Computed values

Formula  Symmetry  Theory  Magnetic moment per atom [Bohr magnetons per atom]
Fe<sub>2</sub>NiAl<sub>3</sub>  Pmmm  DFT-r2SCAN  0.00